DFT results

C6H14AgN4O12 (P-1, no. 2), biaxially strained by +2% in the (001) plane, cell otherwise fixed; rVV10; energy relative to the unstrained structure 1.398 meV/atom; mean in-plane stress σ∥ (positive = tensile) 1.125 GPa
PtNiGe2 (Pm, no. 6), ε_biax = +2.4% in the (100) plane; PET-OMat-S (machine-learned potential); energy relative to the unstrained structure 9.449 meV/atom; mean in-plane stress σ∥ (positive = tensile) 3.920 GPa